Sn2GeSi5 (P1) / r2SCAN / CBM effective mass 0.15 mₑ